{"compound": "the reaction (CH3)3CNH2* → CH3C(CH2)(CH3)NH2* + H* on Ru(0001) precovered with 9.8 O per nm²", "system": "1.02 nm² cell", "method": "r2SCAN+rVV10//rev-vdW-DF2", "remark": "the same calculation in rev-vdW-DF2 missed its lab check on clean surfaces' barriers; any barrier to entering the layer is left out", "apparent activation barrier, referenced to the gas-phase reactant [eV]": -1.16}